Simulation summary

Compound; Symmetry; System; Method; Result
double perovskite TiLa2MgO6; -; uniaxial strain ε = +3% along [100]; GGA-PBE; "strain energy per atom 7.291 meV per atom; uniaxial normal stress (compression negative) 6.397 GPa"
monoclinic ordered Ta0.25Nb0.75P; C2/m; -; MACE-MPA-0 (machine-learned potential); "modulus of rigidity (Hill average) 59.35 GPa; modulus of elasticity (Hill average) 150.8 GPa"